Computed values

According to r²SCAN, Rh2CuInB [#123] has a formation enthalpy of -0.3 eV/atom.